Computed values

crystal; space group; method; remark; result
ordered In0.75Ga0.25P0.25Sb0.75; R3m; PET-OMat-S (machine-learned potential); -; "single-crystal elastic constant C44 18.59 GPa; ν (Hill average) 0.279; Vickers hardness (empirical model) 3.213 GPa; polycrystalline longitudinal sound velocity 3.651 km s⁻¹; isotropic aggregate VS 2.022 km s⁻¹; Debye temperature derived from elastic moduli 210.5 K"
BaYNO; P4/mmm; SevenNet-0 (machine-learned potential); -; "single-crystal elastic constant C44 38.07 GPa; ν (Hill average) 0.285; polycrystalline longitudinal sound velocity 5.109 km s⁻¹; isotropic aggregate VS 2.803 km s⁻¹; Debye temperature derived from elastic moduli 351.1 K"
ordered MgSi0.5Ge0.5Bi2; I-4; AM05; -; "single-crystal elastic constant C44 18.36 GPa; ν (Hill average) 0.334; polycrystalline longitudinal sound velocity 2.985 km s⁻¹; isotropic aggregate VS 1.489 km s⁻¹; Debye temperature derived from elastic moduli 153.6 K"
FrKI2; R-3m; PET-MAD-S 1.6 (machine-learned potential); -; "single-crystal elastic constant C44 8.36 GPa; ν (Hill average) 0.290; polycrystalline longitudinal sound velocity 1.974 km s⁻¹; isotropic aggregate VS 1.074 km s⁻¹; Debye temperature derived from elastic moduli 94.59 K"
CuAuSn; F-43m; r2SCAN; -; "single-crystal elastic constant C44 19.65 GPa; ν (Hill average) 0.415; polycrystalline longitudinal sound velocity 3.351 km s⁻¹; isotropic aggregate VS 1.279 km s⁻¹; Debye temperature derived from elastic moduli 161.8 K"
Cd3HgZn3Se7; R3m; PBEsol; -; "single-crystal elastic constant C44 16.38 GPa; ν (Hill average) 0.347; polycrystalline longitudinal sound velocity 3.690 km s⁻¹; isotropic aggregate VS 1.784 km s⁻¹; Debye temperature derived from elastic moduli 202.3 K"
ordered Cs0.5Na0.5ZnSb; P-3m1; SevenNet-l3i5 (machine-learned potential); -; "single-crystal elastic constant C44 8.41 GPa; ν (Hill average) 0.274; polycrystalline longitudinal sound velocity 2.927 km s⁻¹; isotropic aggregate VS 1.633 km s⁻¹; Debye temperature derived from elastic moduli 171.7 K"
YZnCuSi2; I-4m2; PET-OMAD-S (machine-learned potential); -; "single-crystal elastic constant C44 50.40 GPa; ν (Hill average) 0.287; polycrystalline longitudinal sound velocity 5.487 km s⁻¹; isotropic aggregate VS 2.999 km s⁻¹; Debye temperature derived from elastic moduli 395.6 K"
ZrSHCl; R3m; PET-OMat-S+D3(BJ) (machine-learned potential); -; "single-crystal elastic constant C44 8.68 GPa; ν (Hill average) 0.272"
Mg2TeF2; I4/mmm; PET-MAD-S 1.6 (machine-learned potential); -; "single-crystal elastic constant C44 10.30 GPa; ν (Hill average) 0.312; polycrystalline longitudinal sound velocity 4.791 km s⁻¹; isotropic aggregate VS 2.503 km s⁻¹; Debye temperature derived from elastic moduli 334.3 K"
ZrRhAl2; P4/mmm; PET-MAD-S 1.6 (machine-learned potential); -; "single-crystal elastic constant C44 75.29 GPa; ν (Hill average) 0.368; polycrystalline longitudinal sound velocity 5.623 km s⁻¹; isotropic aggregate VS 2.566 km s⁻¹; Debye temperature derived from elastic moduli 340.0 K"
ZnTl2SnP4; I-42m; MACE-MPA-0 (machine-learned potential); -; "single-crystal elastic constant C44 28.15 GPa; largest normal-mode wavenumber at the simulation cell's Brillouin-zone center 296.8 cm^-1; ν (Hill average) 0.350; polycrystalline longitudinal sound velocity 3.933 km s⁻¹; isotropic aggregate VS 1.891 km s⁻¹; Debye temperature derived from elastic moduli 215.3 K"
WCrSi2C4; P3m1; SevenNet-0 (machine-learned potential); -; "single-crystal elastic constant C44 7.88 GPa; ν (Hill average) 0.434; polycrystalline longitudinal sound velocity 6.231 km s⁻¹; isotropic aggregate VS 2.131 km s⁻¹; Debye temperature derived from elastic moduli 324.6 K"
Sr2IrGaN; P4/mmm; SevenNet-l3i5 (machine-learned potential); -; "single-crystal elastic constant C44 21.12 GPa; ν (Hill average) 0.311; polycrystalline longitudinal sound velocity 3.981 km s⁻¹; isotropic aggregate VS 2.084 km s⁻¹; Debye temperature derived from elastic moduli 243.4 K"
La2Mn2O3S2; I4/mmm; PET-OMat-S (machine-learned potential); not the ground state; "single-crystal elastic constant C44 29.64 GPa; ν (Hill average) 0.281; polycrystalline longitudinal sound velocity 5.019 km s⁻¹; isotropic aggregate VS 2.770 km s⁻¹; Debye temperature derived from elastic moduli 354.1 K"
ordered MgHf0.5Zr0.5Pt2; P4/mmm; PET-MAD-S 1.6 (machine-learned potential); -; "single-crystal elastic constant C44 36.41 GPa; ν (Hill average) 0.438; polycrystalline longitudinal sound velocity 3.558 km s⁻¹; isotropic aggregate VS 1.182 km s⁻¹; Debye temperature derived from elastic moduli 155.1 K"